First-principles data

DFT-HSE06 gives Mg substituting for Cu in CaCu2O3 (Pmmn) (1 in 16) (remark: doubtful: it includes the strain energy of another functional's geometry) a substitution energy of -3.7 eV.
DFT-PBEsol gives LiPrO2 (P21/c) a lattice constant a of 5.741 Å, a lattice constant b of 6.002 Å, a lattice constant c of 5.671 Å, a density of 6.282 g/cm³, a mean distance to the nearest neighbour of 2.055 Å and a β of the conventional cell of 103.3 °.
PBEsol+D3 gives a sheet of GaSF (Pnnm) (4 layers) an electron affinity of 5.2 eV.
DFT-PBEsol predicts that the (110) surface of LaTa2Fe3 (P4/mmm) (8.6 Å film) has a surface energy of 2.0 J/m².
PET-OMat-S (machine-learned potential) predicts that tetragonal Au2SiTe4 (I-42m) has a volume of 31 Å³ per atom.
HSEsol gives a (10-10)-oriented hexagonal Ag5Al surface (P-62m) (film 8.6 angstroms in thickness) a work function of 4.4 eV.
mBEEF gives Au8Zn2Sn (C2/m) (remark: doubtful: it includes the strain energy of another functional's geometry) a formation energy of -0.1 eV per atom.
DFT-r2SCAN gives the point defect Pb_Ge (site 1 of 5) in trigonal Sn5Ge5Si2 (P3m1) (1 of 15 replaced) a substitution energy of 0.6 eV.